| crystal | case | method | remark | result |
|---|---|---|---|---|
| clean Si(001)-(2×1) surface, εxx = εyy = +1.5% | reaction Ge2H6(g) → GeH3* + GeH3* (dissociative adsorption; the two halves go to facing atoms of two dimer rows) at whichever two nearby dimer atoms give the lowest path (bare Si and bare Si), 2.44 nm² surface cell | transition-state theory on r²SCAN+rVV10 | this method missed its lab check on barriers; a barrierless path may exist; a spin crossing wasn't calculated; the path was followed in a higher electronic state | log k (base 10, s⁻¹) referenced to the adsorbed state, T = 400 °C 7.9; log k (base 10, s⁻¹) referenced to the adsorbed state, T = 600 °C 9.1 |
| α-cristobalite SiO2(101) with 4.9 single silanols per nm² | reaction O-H* + InEt3 → O-InEt2* + C2H6 (first ligand exchange), 1.63 nm² cell | transition-state theory on rev-vdW-DF2//r²SCAN+rVV10 | r2SCAN+rVV10 missed its lab check on barriers | decadic logarithm of the unimolecular rate constant (s⁻¹) for reaction of the adsorbed complex at 100 °C 7.8; decadic logarithm of the unimolecular rate constant (s⁻¹) for reaction of the adsorbed complex at 200 °C 8.8; decadic logarithm of the unimolecular rate constant (s⁻¹) for reaction of the adsorbed complex at 300 °C 9.4; decadic logarithm of the unimolecular rate constant (s⁻¹) for reaction of the adsorbed complex at 400 °C 9.9 |